{"compound": "pair of neutral Be and Pt atoms in vacuum", "system": "lowest electronic state identified", "method": "scalar-relativistic r²SCAN", "energy gap between the two lowest electronic configurations found at 0.15 Å [eV]": 0.32, "energy gap between the two lowest electronic configurations found at 0.2 Å [eV]": 0.19, "energy gap between the two lowest electronic configurations found at 0.25 Å [eV]": 0.12, "energy gap between the two lowest electronic configurations found at 0.3 Å [eV]": 0.12, "energy gap between the two lowest electronic configurations found at 0.35 Å [eV]": 0.48, "energy gap between the two lowest electronic configurations found at 0.4 Å [eV]": 0.77}
{"compound": "amorphous mixed oxide of indium, gallium and zinc in the atomic proportions 1:1:4", "system": "O atom (bonded to 1 In, 1 Ga and 2 Zn; 2.97 Å from the defect) at an O vacancy holding one H (charge +1; as H on metal; the missing O was bonded to 1 In and 2 Zn; nearest metals Zn at 1.8 Å, In at 2.0 Å, Zn at 3.0 Å, Zn at 3.1 Å and Ga at 3.1 Å)", "method": "LAK on r²SCAN geometries", "remark": "such values missed their lab check; a learned potential made the glass; the sign means little, as η is near 1", "¹⁷O C_Q [MHz]": -1.65}
{"compound": "a free-standing (100) film of 6 cation layers cut from polar orthorhombic (Pca21) ZrO2", "system": "polar axis c, with 1 × (3 O replaced by 2 N) on each face per 26 Å² cell", "method": "r²SCAN+rVV10", "remark": "not checked against measurements", "effective CN in cation plane 1, counted from the surface of higher vacuum energy": 4.9, "effective CN in cation plane 2, counted from the surface of higher vacuum energy": 5.8, "effective CN in cation plane 3, counted from the surface of higher vacuum energy": 6.9, "effective CN in cation plane 4, counted from the surface of higher vacuum energy": 6.9, "effective CN in cation plane 5, counted from the surface of higher vacuum energy": 5.9, "effective CN in cation plane 6, counted from the surface of higher vacuum energy": 4.9}
{"compound": "amorphous Ga-Zn-O with Ga:Zn = 1:1", "system": "H atom (neighbours Ga at 1.63 Å (which has 4 O), Zn at 1.86 Å (4 O); nearest O at 2.52 and 2.54 Å) at an O vacancy holding one H (charge 0; as H on metal; the missing O was bonded to 2 Ga and 1 Zn; nearest metals Zn at 1.8 Å, Ga at 1.9 Å, Zn at 2.5 Å, Ga at 2.8 Å and Ga at 3.3 Å)", "method": "HSE06 on r²SCAN geometries", "remark": "a learned potential made the glass; this form is never the stable one in HSE06", "site-projected s spin magnetisation (PAW sphere) [electrons]": 0.001}
{"compound": "*Al(C2H5)2 + *TiI4 → *Al(C2H5)2I + *TiI3 on Al-terminated Al3Ti(110)", "method": "harmonic transition-state theory on rev-vdW-DF2", "remark": "this method missed its lab check on barriers; the saddle is only one stage's, and another may be higher; DFT didn't follow the whole path", "log10 of the forward rate constant in s⁻¹ at 200 °C, per site at unit coverages": 9.8, "log10 of the forward rate constant in s⁻¹ at 300 °C, per site at unit coverages": 10.2, "log10 of the forward rate constant in s⁻¹ at 400 °C, per site at unit coverages": 10.4, "log10 of the site-normalized backward rate constant in s⁻¹ at unit coverages, 300 °C": 10.4}
{"compound": "amorphous In-Ga-Zn oxide (In:Ga:Zn = 3:1:2)", "system": "O atom (of a hydroxyl; neighbours Zn at 1.97 Å (which has 3 O), In at 2.15 Å (6 O), In at 2.35 Å (5 O); H at 1.024 Å; 1.02 Å from the defect) at an O vacancy holding two H (charge +2; as one H on metal and a hydroxyl; the missing O was bonded to 1 In, 1 Ga and 2 Zn; nearest metals Zn at 1.7 Å, Ga at 2.0 Å, Zn at 2.1 Å, In at 3.0 Å and Ga at 3.4 Å)", "method": "r²SCAN", "remark": "such values missed their lab check; a learned potential made the glass; includes a lasting rearrangement of the glass", "¹⁷O C_Q [MHz]": -3.10, "η (EFG)": 0.60}
{"compound": "α-cristobalite SiO2(101) with 4.9 single silanols per nm²", "system": "band of the Zr-Cl stretch of Cl bonded to Zr (mixed with the skeletal bend at Hf bonded to five O; one mode per cell) at the reacting site after the step Hf-O-H* + ZrCl4 → Hf-O-ZrCl3* + HCl (earlier: HfCl4 binds at O-H and loses Cl as HCl, then H2O replaces the grafted group's Cl with OH, releasing HCl (three times)), 1.6 nm² cell", "method": "GGA-PBEsol", "remark": "not checked against measurements; the product may have lower forms; less sure, as it couples to atoms that were held", "IR intensity per cell with the field normal to the surface [km/mol]": 0.4}
{"compound": "Si(100)-(2×1), with one H on each dimer atom, then modified (added HCl: 2.5 per nm²)", "system": "recoil ejection of Cl from the surface, kick along the outward normal to the Cl atom, which has 1 Cl-Si bond to the surface and is outermost, 1.18 nm² cell at 0 K", "method": "r²SCAN molecular dynamics", "remark": "this method missed its lab check on differences between elements' cohesive energies; from the kinematics of one elastic head-on hit from behind, so not a sputtering threshold", "minimum He ion energy needed to transfer the threshold recoil energy [eV]": 12.8, "minimum Ne ion energy needed to transfer the threshold recoil energy [eV]": 5.05, "minimum Ar ion energy needed to transfer the threshold recoil energy [eV]": 4.68, "minimum Kr ion energy needed to transfer the threshold recoil energy [eV]": 5.59, "minimum Xe ion energy needed to transfer the threshold recoil energy [eV]": 6.97, "threshold electron energy for knock-on ejection [keV]": 70.5}